Task: estimate the PET-MAD-S 1.6 (machine-learned potential) result for BaCu$_{4}$Sb$_{2}$ (barium copper antimonide) in R$\bar{3}$m.
Answer: formation energy from the elements -0.32 eV/atom

Q: What does HISS+SOC give for Pb$_{2}$Zn$_{2}$SSe$_{3}$ in R3m?
A: The calculated lowest direct band-gap energy E$_{dir}$ is 1.592 eV.